Simulation summary

At the r2SCAN+U level, CaZnFe(AsO4)2(O2) (space group P-1, #2) shows a vibrational free energy at 50 K of 71 meV atom⁻¹, a vibrational free energy at 100 K of 70 meV atom⁻¹, a vibrational free energy at 200 K of 60 meV atom⁻¹, a vibrational free energy at 298 K of 43 meV atom⁻¹, a vibrational free energy at 600 K of -45 meV atom⁻¹ and a vibrational free energy at 1000 K of -215 meV atom⁻¹.
At the r2SCAN+rVV10 level, platinum disulfide (PtS2) (space group P63mc, #186) shows a vibrational free energy at 50 K of 47 meV atom⁻¹, a vibrational free energy at 100 K of 45 meV atom⁻¹, a vibrational free energy at 200 K of 33 meV atom⁻¹, a vibrational free energy at 298 K of 12 meV atom⁻¹, a vibrational free energy at 600 K of -93 meV atom⁻¹ and a vibrational free energy at 1000 K of -289 meV atom⁻¹.
According to r2SCAN, LiBaB3S6 (space group Cc, #9) has a vibrational free energy at 50 K of 64 meV atom⁻¹, a vibrational free energy at 100 K of 61 meV atom⁻¹, a vibrational free energy at 200 K of 46 meV atom⁻¹, a vibrational free energy at 298 K of 24 meV atom⁻¹, a vibrational free energy at 600 K of -82 meV atom⁻¹ and a vibrational free energy at 1000 K of -276 meV atom⁻¹.
According to r2SCAN, MgTiTeO6 (space group P-31c) has a vibrational free energy at 50 K of 75 meV atom⁻¹, a vibrational free energy at 100 K of 74 meV atom⁻¹, a vibrational free energy at 200 K of 68 meV atom⁻¹, a vibrational free energy at 298 K of 55 meV atom⁻¹, a vibrational free energy at 600 K of -20 meV atom⁻¹ and a vibrational free energy at 1000 K of -173 meV atom⁻¹.
At the r2SCAN level, Ti4SiN3 (space group P63/mmc, #194) shows a vibrational free energy at 50 K of 68 meV atom⁻¹, a vibrational free energy at 100 K of 67 meV atom⁻¹, a vibrational free energy at 200 K of 61 meV atom⁻¹, a vibrational free energy at 298 K of 47 meV atom⁻¹, a vibrational free energy at 600 K of -31 meV atom⁻¹ and a vibrational free energy at 1000 K of -190 meV atom⁻¹.
At the r2SCAN+rVV10 level, Sc4Te5Se (space group C2/m, #12) shows a vibrational free energy at 50 K of 24 meV atom⁻¹, a vibrational free energy at 100 K of 19 meV atom⁻¹, a vibrational free energy at 200 K of -5 meV atom⁻¹, a vibrational free energy at 298 K of -41 meV atom⁻¹, a vibrational free energy at 600 K of -192 meV atom⁻¹ and a vibrational free energy at 1000 K of -454 meV atom⁻¹.
According to r2SCAN, Zn2SeS (space group P3m1, #156) has a vibrational free energy at 50 K of 33 meV atom⁻¹, a vibrational free energy at 100 K of 29 meV atom⁻¹, a vibrational free energy at 200 K of 11 meV atom⁻¹, a vibrational free energy at 298 K of -18 meV atom⁻¹, a vibrational free energy at 600 K of -149 meV atom⁻¹ and a vibrational free energy at 1000 K of -383 meV atom⁻¹.
According to r2SCAN+U, the cesium cobalt fluoride Cs4Co3F10 (space group P-1, #2) has a vibrational free energy at 50 K of 35 meV atom⁻¹, a vibrational free energy at 100 K of 31 meV atom⁻¹, a vibrational free energy at 200 K of 11 meV atom⁻¹, a vibrational free energy at 298 K of -19 meV atom⁻¹, a vibrational free energy at 600 K of -153 meV atom⁻¹ and a vibrational free energy at 1000 K of -389 meV atom⁻¹.
According to r2SCAN, the barium strontium aluminum oxide BaSrAl4O8 (space group Imm2, #44) has a vibrational free energy at 50 K of 78 meV atom⁻¹, a vibrational free energy at 100 K of 77 meV atom⁻¹, a vibrational free energy at 200 K of 68 meV atom⁻¹, a vibrational free energy at 298 K of 52 meV atom⁻¹, a vibrational free energy at 600 K of -29 meV atom⁻¹ and a vibrational free energy at 1000 K of -189 meV atom⁻¹.
At the r2SCAN level, Mg8B5N10I (space group Imma) shows a vibrational free energy at 50 K of 95 meV atom⁻¹, a vibrational free energy at 100 K of 94 meV atom⁻¹, a vibrational free energy at 200 K of 87 meV atom⁻¹, a vibrational free energy at 298 K of 73 meV atom⁻¹, a vibrational free energy at 600 K of 1 meV atom⁻¹ and a vibrational free energy at 1000 K of -147 meV atom⁻¹.
At the r2SCAN level, Rb4(O2)3 (space group P1) shows a vibrational free energy at 50 K of 35 meV atom⁻¹, a vibrational free energy at 100 K of 28 meV atom⁻¹, a vibrational free energy at 200 K of 3 meV atom⁻¹, a vibrational free energy at 298 K of -33 meV atom⁻¹, a vibrational free energy at 600 K of -185 meV atom⁻¹ and a vibrational free energy at 1000 K of -444 meV atom⁻¹.
According to r2SCAN, α-zinc orthovanadate has a vibrational free energy at 50 K of 69 meV atom⁻¹, a vibrational free energy at 100 K of 67 meV atom⁻¹, a vibrational free energy at 200 K of 58 meV atom⁻¹, a vibrational free energy at 298 K of 42 meV atom⁻¹, a vibrational free energy at 600 K of -45 meV atom⁻¹ and a vibrational free energy at 1000 K of -214 meV atom⁻¹.
According to r2SCAN+rVV10, the cesium mercury selenide Cs2Hg3Se4 (space group Ibam, #72) has a vibrational free energy at 50 K of 13 meV atom⁻¹, a vibrational free energy at 100 K of 2 meV atom⁻¹, a vibrational free energy at 200 K of -35 meV atom⁻¹, a vibrational free energy at 298 K of -84 meV atom⁻¹, a vibrational free energy at 600 K of -280 meV atom⁻¹ and a vibrational free energy at 1000 K of -599 meV atom⁻¹.
At the r2SCAN+rVV10 level, the zinc manganese gallium selenide ZnMnGa4Se8 (space group C2, #5) shows a vibrational free energy at 50 K of 29 meV atom⁻¹, a vibrational free energy at 100 K of 24 meV atom⁻¹, a vibrational free energy at 200 K of 3 meV atom⁻¹, a vibrational free energy at 298 K of -29 meV atom⁻¹, a vibrational free energy at 600 K of -169 meV atom⁻¹ and a vibrational free energy at 1000 K of -416 meV atom⁻¹.
At the r2SCAN level, the silver rhodium sulfide AgRhS2 (space group P21/m, #11) shows a vibrational free energy at 50 K of 42 meV atom⁻¹, a vibrational free energy at 100 K of 38 meV atom⁻¹, a vibrational free energy at 200 K of 21 meV atom⁻¹, a vibrational free energy at 298 K of -6 meV atom⁻¹, a vibrational free energy at 600 K of -128 meV atom⁻¹ and a vibrational free energy at 1000 K of -347 meV atom⁻¹.
At the r2SCAN+rVV10 level, the barium silver zinc phosphide Ba3Ag2Zn2P4 (space group P-3m1, #164) shows a vibrational free energy at 50 K of 26 meV atom⁻¹, a vibrational free energy at 100 K of 21 meV atom⁻¹, a vibrational free energy at 200 K of -2 meV atom⁻¹, a vibrational free energy at 298 K of -36 meV atom⁻¹, a vibrational free energy at 600 K of -184 meV atom⁻¹ and a vibrational free energy at 1000 K of -439 meV atom⁻¹.
According to r2SCAN, Cu2CdSnSe3S (space group Cm) has a vibrational free energy at 50 K of 26 meV atom⁻¹, a vibrational free energy at 100 K of 20 meV atom⁻¹, a vibrational free energy at 200 K of -4 meV atom⁻¹, a vibrational free energy at 298 K of -39 meV atom⁻¹, a vibrational free energy at 600 K of -189 meV atom⁻¹ and a vibrational free energy at 1000 K of -449 meV atom⁻¹.
According to r2SCAN+rVV10, InAsTe3 (space group P21/m, #11) has a vibrational free energy at 50 K of 17 meV atom⁻¹, a vibrational free energy at 100 K of 9 meV atom⁻¹, a vibrational free energy at 200 K of -22 meV atom⁻¹, a vibrational free energy at 298 K of -65 meV atom⁻¹, a vibrational free energy at 600 K of -241 meV atom⁻¹ and a vibrational free energy at 1000 K of -534 meV atom⁻¹.
At the r2SCAN+U level, BaVSi2O7 (space group Cmcm) shows a vibrational free energy at 50 K of 86 meV atom⁻¹, a vibrational free energy at 100 K of 84 meV atom⁻¹, a vibrational free energy at 200 K of 76 meV atom⁻¹, a vibrational free energy at 298 K of 61 meV atom⁻¹, a vibrational free energy at 600 K of -16 meV atom⁻¹ and a vibrational free energy at 1000 K of -171 meV atom⁻¹.
According to r2SCAN+rVV10, the strontium arsenide Sr3As4 (space group Fdd2, #43) has a vibrational free energy at 50 K of 23 meV atom⁻¹, a vibrational free energy at 100 K of 17 meV atom⁻¹, a vibrational free energy at 200 K of -7 meV atom⁻¹, a vibrational free energy at 298 K of -43 meV atom⁻¹, a vibrational free energy at 600 K of -197 meV atom⁻¹ and a vibrational free energy at 1000 K of -462 meV atom⁻¹.
At the r2SCAN level, Mg2AsN3 (space group Cmc21, #36) shows a vibrational free energy at 50 K of 82 meV atom⁻¹, a vibrational free energy at 100 K of 81 meV atom⁻¹, a vibrational free energy at 200 K of 76 meV atom⁻¹, a vibrational free energy at 298 K of 64 meV atom⁻¹, a vibrational free energy at 600 K of -4 meV atom⁻¹ and a vibrational free energy at 1000 K of -149 meV atom⁻¹.
At the r2SCAN+rVV10 level, WMo3Se4S4 (space group P3m1, #156) shows a vibrational free energy at 50 K of 45 meV atom⁻¹, a vibrational free energy at 100 K of 43 meV atom⁻¹, a vibrational free energy at 200 K of 31 meV atom⁻¹, a vibrational free energy at 298 K of 9 meV atom⁻¹, a vibrational free energy at 600 K of -97 meV atom⁻¹ and a vibrational free energy at 1000 K of -297 meV atom⁻¹.
At the r2SCAN level, Bi2CuO4 (space group P4/ncc) shows a vibrational free energy at 50 K of 52 meV atom⁻¹, a vibrational free energy at 100 K of 49 meV atom⁻¹, a vibrational free energy at 200 K of 35 meV atom⁻¹, a vibrational free energy at 298 K of 13 meV atom⁻¹, a vibrational free energy at 600 K of -94 meV atom⁻¹ and a vibrational free energy at 1000 K of -293 meV atom⁻¹.
At the r2SCAN level, La4SiO8 (space group Pnma, #62) shows a vibrational free energy at 50 K of 61 meV atom⁻¹, a vibrational free energy at 100 K of 59 meV atom⁻¹, a vibrational free energy at 200 K of 48 meV atom⁻¹, a vibrational free energy at 298 K of 28 meV atom⁻¹, a vibrational free energy at 600 K of -68 meV atom⁻¹ and a vibrational free energy at 1000 K of -251 meV atom⁻¹.
According to r2SCAN+U, 3R-cuprous chromite has a vibrational free energy at 50 K of 70 meV atom⁻¹, a vibrational free energy at 100 K of 68 meV atom⁻¹, a vibrational free energy at 200 K of 59 meV atom⁻¹, a vibrational free energy at 298 K of 44 meV atom⁻¹, a vibrational free energy at 600 K of -40 meV atom⁻¹ and a vibrational free energy at 1000 K of -206 meV atom⁻¹.
According to r2SCAN+U, chromium vanadate-III has a vibrational free energy at 50 K of 80 meV atom⁻¹, a vibrational free energy at 100 K of 79 meV atom⁻¹, a vibrational free energy at 200 K of 73 meV atom⁻¹, a vibrational free energy at 298 K of 61 meV atom⁻¹, a vibrational free energy at 600 K of -11 meV atom⁻¹ and a vibrational free energy at 1000 K of -160 meV atom⁻¹.
At the r2SCAN level, the lithium barium niobium nitride Li3Ba2NbN4 (space group C2/c, #15) shows a vibrational free energy at 50 K of 60 meV atom⁻¹, a vibrational free energy at 100 K of 57 meV atom⁻¹, a vibrational free energy at 200 K of 45 meV atom⁻¹, a vibrational free energy at 298 K of 24 meV atom⁻¹, a vibrational free energy at 600 K of -76 meV atom⁻¹ and a vibrational free energy at 1000 K of -264 meV atom⁻¹.
At the r2SCAN level, the barium gallium aluminum oxide BaGaAlO4 (space group C2, #5) shows a vibrational free energy at 50 K of 69 meV atom⁻¹, a vibrational free energy at 100 K of 66 meV atom⁻¹, a vibrational free energy at 200 K of 54 meV atom⁻¹, a vibrational free energy at 298 K of 35 meV atom⁻¹, a vibrational free energy at 600 K of -60 meV atom⁻¹ and a vibrational free energy at 1000 K of -239 meV atom⁻¹.
According to r2SCAN, Hf3Ge (space group P42/n) has a vibrational free energy at 50 K of 24 meV atom⁻¹, a vibrational free energy at 100 K of 18 meV atom⁻¹, a vibrational free energy at 200 K of -5 meV atom⁻¹, a vibrational free energy at 298 K of -41 meV atom⁻¹, a vibrational free energy at 600 K of -192 meV atom⁻¹ and a vibrational free energy at 1000 K of -454 meV atom⁻¹.
According to r2SCAN, the cobalt indium chromium sulfide CoInCrS3 (space group P21/m, #11) has a vibrational free energy at 50 K of 36 meV atom⁻¹, a vibrational free energy at 100 K of 31 meV atom⁻¹, a vibrational free energy at 200 K of 12 meV atom⁻¹, a vibrational free energy at 298 K of -17 meV atom⁻¹, a vibrational free energy at 600 K of -148 meV atom⁻¹ and a vibrational free energy at 1000 K of -381 meV atom⁻¹.
According to r2SCAN+U, YMoO3 (space group Pnma) has a vibrational free energy at 50 K of 61 meV atom⁻¹, a vibrational free energy at 100 K of 59 meV atom⁻¹, a vibrational free energy at 200 K of 50 meV atom⁻¹, a vibrational free energy at 298 K of 32 meV atom⁻¹, a vibrational free energy at 600 K of -59 meV atom⁻¹ and a vibrational free energy at 1000 K of -235 meV atom⁻¹.
According to r2SCAN, CaSc2O4 (space group Fd-3m) has a vibrational free energy at 50 K of 65 meV atom⁻¹, a vibrational free energy at 100 K of 65 meV atom⁻¹, a vibrational free energy at 200 K of 58 meV atom⁻¹, a vibrational free energy at 298 K of 43 meV atom⁻¹, a vibrational free energy at 600 K of -37 meV atom⁻¹ and a vibrational free energy at 1000 K of -199 meV atom⁻¹.